Y5CuTe4 (I4/m) was studied in DFT (r2SCAN), where its modulus of rigidity equals 34 GPa and its Young's modulus (Y) equals 86 GPa. The (001) facet of titanium triselenide (P21/m, No. 11) was studied in r2SCAN+rVV10, where its γ_surf equals 0.2 J/m². Within hybrid DFT (HSE06), Na2ZnSiSe4 (I-4, No. 82) is found to have a computed minimum direct band gap of 3.27 eV. LiCrGeO4 (P4322, No. 95) was studied in r2SCAN+U+rVV10, where its largest atomic magnetic moment equals 2.42 Bohr magnetons, its magnetization equals 0.00 T and its energy of the lowest non-ferromagnetic order relative to the ferromagnetic state equals -19 meV per magnetic atom.